Calculations on AgVTeO6 (No. 163) with r²SCAN+U yield a shear modulus of 28 GPa and a Young's modulus of 75 GPa.

Calculations on the Mg2Zr(001) surface (No. 139) with DFT (r2SCAN) (remark: on (001), next to Mg and Zr) yield an energy of H2's fragments side by side in r2SCAN of -0.45 eV.

Calculations on HfVGe (No. 139) (non-spin-polarized) with DFT (r2SCAN) yield a theoretical band gap of 0.0 eV.

With DFT (r2SCAN), we obtain for Sr4Al6O13 (No. 217) a density of 3.21 g/cm³, an energy above competing phases of 40 meV/atom and a cohesive energy of 6.12 eV/atom.

With r²SCAN+rVV10, we obtain for TlAgTe (I4/m) a bulk modulus of 27 GPa.

Calculations on the MnP-type CoP(010) surface with DFT (r2SCAN) yield an adsorption energy of NH2 by r2SCAN of -0.28 eV.

Calculations on Nd2BiN (P4/nmm) with r²SCAN+rVV10 yield a volume of 26 Å³/atom.

With r²SCAN+rVV10, we obtain for Ba3OsN3 (No. 176) a density-of-states mass of the electrons of 4.45 mₑ, a density-of-states mass of the holes of 6.00 mₑ, an electrons' least distance to the next band, among the states near their edge of 0.04 eV, an electron mass in the lightest direction of 0.69 mₑ, an electron mass in the heaviest direction of 4.29 mₑ and a distance from the electrons' edge to the other spin's of 0.00 eV.

With DFT (r2SCAN), we obtain for the (10-12) surface of Cu10Sn3 (P63/m) a surface energy of 1.1 J/m2.

With DFT (r2SCAN), we obtain for the Ti2ZnO(001) surface (No. 63) a surface energy of 1.5 J/m2.

Calculations on the Sc6In2O(100) surface (No. 225) with RPBE yield an adsorption energy of whole NH3 in RPBE of -0.68 eV.

With DFT (r2SCAN), we obtain for ordered Zr0.25Ti0.75As (No. 156) a shear modulus of 77 GPa and a Young's modulus of 191 GPa.